Calculated properties

the gas-phase reaction RuCp(SiH3)(CO)2 → Ru(SiH3)(CO)2 + Cp by a collision-limit estimate on r2SCAN-D4//PBE0-D3(BJ) (remark: not checked against measurements) -> log10 of an upper bound on the high-pressure rate constant in s⁻¹ at 200 °C -27.4, log10 of an upper bound on the high-pressure rate constant in s⁻¹ at 300 °C -19.0, log10 of an upper bound on the high-pressure rate constant in s⁻¹ at 400 °C -13.0
a 3-atom Bi cluster on Ru(0001), with a quarter layer of O in hcp hollows (2×2), unreacted with the surface by r2SCAN+rVV10 (remark: this method missed its lab check; the slab's magnetism may be an artefact) -> energy of the heaped or upright form less the flat-lying form 2.76 eV
loss of one I atom from adsorbed SiF₃I to the surface, forming SiF₃* and I*, on Si-terminated Mo₃Si(110) by harmonic transition-state theory on optB88-vdW//rev-vdW-DF2 (remark: the same calculation in rev-vdW-DF2 missed its lab check on barriers) -> log10 of the rate constant of the forward reaction in s⁻¹ at 200 °C 10.5, log10 of the rate constant of the forward reaction in s⁻¹ at 300 °C 10.8, log10 of the rate constant of the forward reaction in s⁻¹ at 400 °C 11.0, log10 kb (s⁻¹ per site, unit coverages) at 300 °C 0.9, base-10 logarithm of the reactive sticking coefficient at 300 °C -1.0
the aqueous cleavage of the Si-Ge bond of Si(OSiH3)(GeH3)2-GeH3 (a cluster model of SiGe under its native oxide) by OH⁻, 3 further explicit waters, etchant at 1 mol/L, associative path by ωB97M-V/SMD//B3LYP-D4 (remark: this method missed its lab check; the change with temperature is unreliable; rough, as its top isn't a saddle; ωB97M-V's barriers for Ge and SiGe are far above those from measured etch rates) -> Δ‡G at 80 °C (greatest increase from the reactants or any preceding local minimum) 44.4 kJ/mol, per-bond log10 TST rate (rate in s⁻¹) for 1 M etchant at T = 80 °C 6.3
Si dangling bond bonded to two O atoms and one Si atom near the interface between SiO₂ and Si(001) in model 2, 0.9 Å into the a-SiO₂ from interface 1 by HSE (remark: one site in one model; one charge is only metastable; the defect moves or rebonds away from this site; a nearby site is lower; a lower state of another sort isn't counted; this method missed its lab check) -> (+1/-1) charge transition level above the VBM of amorphous SiO₂ 5.30 eV, depth of the (+1/-1) defect level below the conduction band edge of amorphous SiO₂ 2.18 eV
CH₃F(ads) → CH₃(ads) + F(ads) on Si-terminated IrSi(011) (axes b < a < c) by harmonic transition-state theory on RPBE//rev-vdW-DF2 (remark: a structure isn't fully relaxed) -> log10 of the rate constant of the forward reaction in s⁻¹ at 200 °C 7.6, log10 of the rate constant of the forward reaction in s⁻¹ at 300 °C 8.4, log10 of the rate constant of the forward reaction in s⁻¹ at 400 °C 9.0, log10 kb (s⁻¹ per site, unit coverages) at 300 °C -14.2, base-10 logarithm of the reactive sticking coefficient at 300 °C -7.4
reaction Ru(chd)(CO)2* → Ru(chd)(CO)* + CO* on Al-terminated RuAl(100), chd: 1,3-cyclohexadiene by r2SCAN+rVV10//rev-vdW-DF2 (remark: this method puts whole depositions too far uphill) -> ΔE_rxn (species adsorbed separately) 0.51 eV
freestanding HfO₂ membrane with (111) faces and 5 cation layers, derived from the polar oIII polymorph (Pca2_1), bulk P along [001], 4 surface oxygen per face per 45 Å² cell replaced, each by 2 fluorine atoms by one-shot HSE06 on r2SCAN+rVV10 orbitals and geometries (remark: not checked against measurements; the k-mesh can miss a band edge) -> bulk-referenced electron affinity (positive polarization face) 3.14 eV, electron affinity E_vac − EC (bulk EC, surface with negative bound polarization charge) 4.52 eV
GaMe3 adsorbed on fluorinated bixbyite Y2O3(111), with 3.1 bridging F per nm², molecular adsorbate, areal density 0.52 nm⁻² by rev-vdW-DF2//r2SCAN+rVV10 (remark: not checked against measurements) -> ΔE_ads (negative means binding) -1.48 eV
InGaZnO₄ quenched into the amorphous state at 270 K ps⁻¹, O atom (neighbours Ga at 1.99 Å (which has 5 O), In at 2.07 Å (5 O), In at 2.07 Å (4 O); 3.12 Å from the defect) at an O vacancy holding one H (charge +1; as H on metal; the missing O was bonded to 2 In, 1 Ga and 1 Zn; nearest metals In at 2.0 Å, Zn at 2.2 Å, In at 2.8 Å, Ga at 3.3 Å and Ga at 3.5 Å) by HSE06 ΔSCF on r2SCAN geometries (remark: not checked against measurements; a learned potential made the glass; includes a lasting rearrangement of the glass; without the cell's charged background, about 0.2 eV higher per unit of positive charge) -> O 1s XPS binding energy shift vs. the mean over O atoms in the defect-free film -0.07 eV
Si₀.₅Ge₀.₅(100)-(2×1) with one H per dimer atom, etch step (*Ge)GeF3 + HF(g) → *GeH + GeF4(g) (HF breaking the last Ge-Ge back bond; once the site has reacted with 2 HF), periodic surface cell, 1.22 nm² in area by HSE06-D3(BJ)//r2SCAN+rVV10 (remark: r2SCAN+rVV10 missed its lab check on barriers; a lower path may exist; one random arrangement of the alloy) -> intrinsic barrier from the adsorbed state 2.28 eV, ETS − E_separated reactants 1.92 eV, barrier for the reverse step, starting from the adsorbed products 1.74 eV
aluminum-doped HfO₂ in the polar Pca2_1 phase, Al on 6.25% of cation sites with compensating V_O on 1.56% of O sites, (111)-oriented film at -2% epitaxial strain, biaxial, one Hf₃₀Al₂O₆₃ special quasirandom structure, uniform switching through the t-phase by GGA-PBEsol (remark: the same calculation in r2SCAN+rVV10 missed its lab check; the polar phase is strongly distorted; the tetragonal structure is distorted; real films switch at far lower fields) -> intrinsic Ec from the steepest slope of the path (forward) 21.0 MV/cm, intrinsic coercive field from the maximum slope of the switching path, backward 7.6 MV/cm
O_i near the a-HfO₂/a-In₃GaZn₂O₈ interface, 1.8 Å into the amorphous In3GaZn2O8 from interface 1, bonded to 1 Hf + 1 O at charge +2, bonded to 1 Hf + 2 Zn at charge -2 by TASK (remark: one site in one model; the glass itself may hold the carrier; its depth differs with its charge; the same calculation in HSE06 missed its lab check) -> (0/-2) charge transition level above the VBM of amorphous In₃GaZn₂O₈ 0.42 eV
Mo(PF₃)₂/Mo(110) by RPBE//rev-vdW-DF2 (remark: the same calculation in rev-vdW-DF2 missed its lab check; some starts fell apart, so it may be short-lived) -> reaction energy to form it from solid molybdenum and gaseous HF, PH₃ and H₂ -3.47 eV
amorphous SiO2 with 4.1 Si-CH3 per nm², etch step (*O)3Si(CH3) + HF(g) + H2O(g) → (*O)2SiF(CH3) + *OH + H2O(g) (HF breaking the Si-O back bond, with H2O as the proton's relay), at the Si that starts bonded to O at 1.62, O at 1.64, O at 1.67 and C at 1.85 Å, whose 1.62 Å bond breaks, 1.45 nm² cell by rev-vdW-DF2//r2SCAN+rVV10 (remark: r2SCAN+rVV10 missed its lab check on barriers; may include the release of crowding strain; one patch of a glass that a learned potential made; one site of one small amorphous model) -> ΔE‡ relative to the adsorbed reactants 0.88 eV, energy of the transition state with respect to the infinitely separated reactants -0.17 eV, ΔE‡_rev (adsorbed products → TS) 0.49 eV
amorphous In-Ga oxide (In:Ga = 2:1), O atom (bonded to 1 In and 3 Ga; 3.92 Å from the defect) at an O vacancy holding one H (charge +1; as H on metal; the missing O was bonded to 2 In and 1 Ga; nearest metals Ga at 1.9 Å, In at 2.0 Å, In at 2.1 Å, Ga at 3.4 Å and In at 3.6 Å) by LAK on r2SCAN geometries (remark: such values missed their lab check; a learned potential made the glass) -> NQCC C_Q for ¹⁷O 2.37 MHz
O substituting for Bi in free-standing monolayer BiOCl by r2SCAN+rVV10 (remark: a further charge may be stable) -> favoured charge state q for EF in the middle of the gap -1 e
perovskite CaTiO3 with 4 La for Ca and 4 Al for Ti in 8 formula units, one quasi-random cell, stress-free, space group P1, pseudocubic axes a ≤ b ≤ c, single domain at 0 K and fixed strain by r2SCAN+rVV10 with PBEsol's Born charges and ε∞ (remark: this method missed its lab check; the perovskite cell's tilts and polarity may come from its cation order; r2SCAN+rVV10 overestimates undoped CaTiO3's permittivity) -> lowest principal static dielectric constant 37.2, intermediate principal static dielectric constant 46.6, static relative permittivity εr (maximum principal value) 48.6
ytterbium-doped Hf₀.₅Zr₀.₅O₂ in the polar Pca2_1 phase, Yb on 6.25% of cation sites with compensating V_O on 1.56% of O sites, mechanically free, single Hf₁₅Zr₁₅Yb₂O₆₃ SQS, monodomain, long axis as 1, polarization as 3, sign of P taken from the fluorite reference by GGA-PBEsol (remark: not checked against measurements) -> second-order elastic constant C44 81 GPa, second-order elastic constant C55 78 GPa, second-order elastic constant C66 113 GPa
C (Fd-3m), interstitial Cu, charge +1, no free-carrier scattering by r2SCAN + T-matrix and Boltzmann transport (remark: this method missed its lab check on dopants that give free carriers; may not be converged in the phonon mesh; rough, as a distortion around the defect is nearly unstable) -> concentration of defects at which the phonon thermal conductivity at 300 K falls by 10% 7.8e+17 cm⁻³, concentration of defects at which the phonon thermal conductivity at 300 K falls by 50% 1.1e+19 cm⁻³
reaction RhCp(CO)2* + O* → Rh(CO)2* + cyclo[CH(O)CHCHCHCH]* on Rh(111) precovered with 5.1 O per nm², slab area 1.57 × 10⁻¹⁴ cm² per cell by optB88-vdW//rev-vdW-DF2 (remark: the same calculation in rev-vdW-DF2 missed its lab check on clean surfaces' barriers; the barrier may be too low, as DFT didn't follow the whole path; DFT didn't follow the whole path) -> activation barrier with respect to the separately adsorbed reactants 2.25 eV
P21/c monoclinic phase of HfO₂ with Al dopants on 6.25% of cation sites and Ta co-dopants on 6.25%, fully relaxed, single Hf₂₈Al₂Ta₂O₆₄ SQS by r2SCAN+rVV10 -> ECN of Al 5.4, mean bond distance of Al to its bonded neighbours 1.948 Å, ECN of Hf 6.6, mean bond distance of Hf to its bonded neighbours 2.119 Å, ECN of Ta 6.6, mean bond distance of Ta to its bonded neighbours 2.038 Å
planar-constrained hexagonal h-GaN with 6.25% of the cations replaced by Zn and 2.08% by Mo, fully relaxed, single Ga₄₄Zn₃MoN₄₈ SQS by GGA-PBEsol (remark: not checked against measurements) -> lattice constant a 3.312 Å, c 4.739 Å
F⁻ production by DEA to gas-phase CrO₂F₂ with CrO₂F as the neutral fragment by ωB97M-V//ωB97X-D3(BJ) (remark: not checked against measurements; unsure, as CCSD(T) disagrees; the double hybrid and the other functionals disagree) -> 0 K thermochemical threshold energy 0.73 eV